Hg3TeI4 (space group No. 119) / DD-RSH-CAM / theoretical Eg (DD-RSH-CAM): 1.94 eV